Simulation summary

[GGA-PBEsol] Co1 Si1 (space group P2₁3), O atoms randomly occupying interstitial sites, 6.2 per 100 host sites, ferromagnetic initial configuration: approximate Co share of the projected DOS at the Fermi level = 92 %, approximate Si share of the projected DOS at the Fermi level = 5 %, approximate O share of the projected DOS at the Fermi level = 3 %